Computed values

We ran r2SCAN+rVV10 on the ligand transfer F* + Al(C2H5)3 → C2H5* + AlF(C2H5)2, which hands C2H5 to a top Al atom (originally bonded to 3 O and 3 F) on α-Al2O3(0001) slab with a fluorinated surface holding 15.3 F per nm² (simulation cell with a 1.37 nm² cross-section parallel to the surface) and found that its C-Al separation at the saddle point (bond formed in the reaction) is 2.13 Å, its Al-F separation at the saddle point (bond formed in the reaction) is 2.05 Å, its aluminum-carbon distance in the transition-state geometry, for the bond that breaks is 2.13 Å, its fluorine-aluminum distance in the transition-state geometry, for the bond that breaks is 1.76 Å and its lower bound for the TS imaginary mode (magnitude) is 93 cm-1.